Formula  Symmetry  Case  Functional  Result
GdAgSi  P-62m, #189  yttrium substitutional on gadolinium (YGd), substitution level 1/9  HSEsol  N(E) within ~0.4 eV of EF 0.137 states/eV per atom; spin polarization P close to the Fermi level 5.34 %; total magnetization of the cell 56.43 Bohr magnetons; largest atomic spin magnetic moment 7.095 Bohr magnetons
Sr2Ir4SnSb3  P-4m2, #115  neutral antimony monovacancy (VSb) (4-fold site), 30-atom simulation cell  r²SCAN-L  N(E) within ~0.4 eV of EF 0.629 states/eV per atom
Mg14MnBi  P-6m2  neutral Mn-on-Mg antisite (next to 12 Mg), 32-atom cell  HSE03  N(E) within ~0.4 eV of EF 0.413 states/eV per atom; spin polarization P close to the Fermi level -10.30 %; total magnetization of the cell 12.2 Bohr magnetons; largest atomic spin magnetic moment 4.602 Bohr magnetons
Pd2NiAu  P4/mmm, #123  silver substitutional on gold (AgAu), Ag doping level: 25%  DFT-PBEsol  N(E) within ~0.4 eV of EF 1.110 states/eV per atom; spin polarization P close to the Fermi level -50.51 %; total magnetization of the cell 5.465 Bohr magnetons; largest atomic spin magnetic moment 0.879 Bohr magnetons
AuCu5Sn3Bi3  P3m1, #156  neutral tin-on-copper antisite defect (SnCu) (site 5 of 5), 36-atom simulation cell  DFT-r2SCAN  N(E) within ~0.4 eV of EF 0.363 states/eV per atom
ordered Sn0.4Ge0.6  Cm, #8  manganese substitutional on tin (MnSn) (next to 3 Ge and 1 Sn), substitution level 1/12  DFT (LDA)  N(E) within ~0.4 eV of EF 0.193 states/eV per atom; spin polarization P close to the Fermi level 26.93 %; total magnetization of the cell 3.662 Bohr magnetons; largest atomic spin magnetic moment 4.089 Bohr magnetons
Pd2Ge  P31m  -  HSE03  N(E) within ~0.4 eV of EF 0.206 states/eV per atom
infinite-layer SrCuO2  P4/mmm  -  DFT-PBEsol  N(E) within ~0.4 eV of EF 0.218 states/eV per atom; G_VRH 71.18 GPa; modulus of elasticity (Hill average) 179.0 GPa; elastic stiffness coefficient c11 270.3 GPa; elastic stiffness coefficient c12 126.7 GPa; elastic stiffness coefficient c13 47.96 GPa
Sr5CaZn6  Cmmm, #65  -  r²SCAN+SOC  N(E) within ~0.4 eV of EF 0.696 states/eV per atom
Pt2Ni3B2  C2/m, #12  neutral nickel monovacancy (VNi) (4-fold site), 35-atom simulation cell  vdW-DF2  N(E) within ~0.4 eV of EF 0.561 states/eV per atom
Pt7Cu5  P4mm, #99  -  r²SCAN+SOC  N(E) within ~0.4 eV of EF 0.912 states/eV per atom
Ca2CuO3  Immm  Na substituting for Ca, 1 in 10  HISS  N(E) within ~0.4 eV of EF 0.058 states/eV per atom
D022 MoNi3  -  neutral molybdenum monovacancy (VMo), 36-atom simulation cell  r²SCAN+rVV10  N(E) within ~0.4 eV of EF 0.746 states/eV per atom
SrNi4O8  R-3m  Co substituting for Ni (site 1 of 2), 25% Co  DFT-PBEsol  N(E) within ~0.4 eV of EF 0.585 states/eV per atom; spin polarization P close to the Fermi level 32.75 %; total magnetization of the cell 0.890 Bohr magnetons; largest atomic spin magnetic moment 0.226 Bohr magnetons
Y3Ru2Al9  Immm, #71  -  DFT-HSE06  N(E) within ~0.4 eV of EF 0.307 states/eV per atom
MnAu5Al  P4/mmm  neutral Au-on-Mn antisite, 28-atom cell  rMS-RPBEl  N(E) within ~0.4 eV of EF 0.312 states/eV per atom; spin polarization P close to the Fermi level -2.60 %; total magnetization of the cell 4.648 Bohr magnetons; largest atomic spin magnetic moment 4.314 Bohr magnetons